rev-vdW-DF2 predicts that atomic F adsorbed on bare TiN(111), ending in Ti (1.08 adsorbates per nm²) (remark: the same calculation in r2SCAN+rVV10 missed its lab check) has an energy of adsorption, negative when adsorption is favorable of -6.57 eV and an adsorption energy per half F2 molecule consumed, free F2 as reference of -5.39 eV.
HSE06-D3//r2SCAN+rVV10 predicts that MeOH adsorbed on hydroxylated bixbyite Y2O3(111), with 3.1 bridging OH per nm² (molecularly adsorbed at 0.52 per nm²) (remark: not checked against measurements; a bond of the surface opens) has an energy of adsorption, negative when adsorption is favorable of -1.18 eV.